Computed values

r2SCAN+rVV10 run on hexagonal CdAs2O6 [P63/mcm, #193] finished: calculated band gap E_g = 3.04 eV
r2SCAN+rVV10 run on rhombohedral Ca3C16IBr [R3m, #160] finished: shear modulus of elasticity = 72 GPa, elastic modulus (E) = 171 GPa
r2SCAN+rVV10 run on MgCdSn2As4 [I-4], (121) surface finished: surface energy = 0.76 J/m2
PBEsol run on rhombohedral Na3C2As [R-3m, #166] finished: ΔH_f = -0.24 eV atom⁻¹
r2SCAN run on hexagonal SnPtAc [P-62m, #189] finished: ΔH_f = -1.08 eV atom⁻¹
HSEsol run on NaMg16Zn15Te31F [Cm] finished: density = 4.56 g cm⁻³
r2SCAN run on monoclinic GaSc8Cu16Y7Te32 [Cm, #8] finished: ΔH_f = -0.92 eV atom⁻¹
r2SCAN+rVV10 run on triclinic MoSi7Se8S8 [P1, #1] finished: average volume per atom = 25.4 Å³ per atom
r2SCAN run on orthorhombic Be2Ni4Ta3Si2 [Immm, #71] finished: magnetic moment = 0.00 Bohr magnetons per atom
r2SCAN run on cubic W2ZrO8 [P213, #198] finished: density = 4.99 g cm⁻³, energy above the convex hull of competing phases = 47 meV/atom, cohesion energy = 6.69 eV atom⁻¹ [observed: density = 5210 kg/m³ (cubic)]
vdW-DF-cx run on rhombohedral IrSrBa [R-3m, #166] finished: ΔH_f = -0.10 eV atom⁻¹
r2SCAN run on (1 0 0)-oriented tetragonal Ba3SiO4 surface [I4/mcm, #140] finished: work function φ = 2.21 eV